HfZrSe2Te2 (Cm, no. 8) | rev-vdW-DF2 | average DOS within approximately ±0.2 eV of the Fermi level: 0.175 states/eV per atom
TiNb4AlC2 (P-6m2), (11-20) surface, 6.1 Å film | vdW-DF-cx | average DOS within approximately ±0.2 eV of the Fermi level: 0.893 states/eV per atom